r2SCAN predicts that In₂Al₃As₃Bi₂ (space group R3m) (remark: without LO-TO splitting) has a highest-frequency Γ mode without LO–TO splitting of 337 cm⁻¹. PET-OMat-S (machine-learned potential) predicts that GaZn₂Sc₃ (space group P-3m1) has a GH of 40.36 GPa, an E_Hill of 102.8 GPa, a C11 of 153.2 GPa, a C12 of 46.66 GPa, a C13 of 28.13 GPa and a C33 of 169.6 GPa. BLYP gives AuCa₂O₂Br (space group R-3m) a lowest ω_opt(Γ) (< 0 if imaginary) of 63.24 cm⁻¹. PBEsol gives Y₄AsSbBi₂ (space group P2/m) a ΘD (elastic) of 251.4 K. PET-MAD-S 1.6 (machine-learned potential) gives Al₄CuMo (space group I4/mmm) a K0 of 93 GPa. r2SCAN gives Ga₃LiSc₂ (space group P3m1) (remark: without LO-TO splitting) a highest-frequency Γ mode without LO–TO splitting of 490 cm⁻¹. PBEsol+D3(BJ) gives Sn₂Be₂P₃Sb (space group C2) (remark: doubtful: it includes the strain energy of another functional's geometry) an E_form of -0.11 eV/atom. rVV10 gives Sn2S3Se (space group P-1) a calculated energy band gap of 0.44 eV. BEEF-vdW predicts that SnSiS₂Te₂ (space group P2₁) has an E_form of -0.31 eV/atom. PBEsol gives Lu₂N (space group R-3m) (lattice fixed to that of Sc₂N) a lowest ω_opt(Γ) (< 0 if imaginary) of 123.9 cm⁻¹, a phonon-limited basal-plane resistivity at 300 K of 14.94 μΩ cm, a ρph(300 K) along c of 36.35 μΩ cm, an electron-phonon coupling strength λ of 0.318 and an electron mean free path (EMFP) at 300 K of 7.093 nm. SCAN0 gives InLaTe₂ (space group R3m) (+2% [11-20] uniaxial strain) a calculated energy band gap of 1.80 eV. PET-MAD-S 1.6 (machine-learned potential) gives antiperovskite Mg₃NBi an E_form of -0.65 eV/atom. r2SCAN predicts that W₃SiGe₅ (space group C2) ([001]–[010] shear strain: +1.8%) has an energy difference ΔE with respect to the unstrained lattice of 1.628 meV per atom and a shear component of the stress tensor of 1.962 GPa. PBEsol gives Hf2ZrPt (space group P4/mmm) (remark: doubtful) an electron-phonon coupling strength λ of 0.564. PET-OMAD-S (machine-learned potential) gives GaAlPSb (space group Pmc21) a lowest ω_opt(Γ) (< 0 if imaginary) of 52.09 cm⁻¹. r2SCAN gives FrPbF3 (space group Pm-3m) an average volume per atom of 22.9 A^3/atom.